Computed values

γ-SnF2 (ε_biax = +2% in the (001) plane) was studied in DFT-LDA, where its computed smallest direct gap equals 3.683 eV.
Within PET-OMAD-S+D3(BJ) (machine-learned potential), Ga4TeSeS2 (P3m1, trigonal) (uniaxial strain ε = +1% along [1-100]) is found to have a volume of 22.7 Å³/atom.